Formula; Space group; Case; Functional; Remark; Substitutional energy [eV]
Ga₂SeTe₂; Cm; Bi replacing Te, 1-in-14 replacement; r²SCAN; -; 1.5
Co₃NPd; Pm3̄m; In replacing Pd, 1-in-8 replacement; AM05; doubtful: it includes the strain energy of another functional's geometry; -0.4
Pt2Si; P31m; Re substituting for Pt (4-fold site), 1 in 18; r²SCAN; -; 2.0
Sr2CaTaO6; P21/c; La substituting for Ca, 1 in 4; r²SCAN; -; -3.4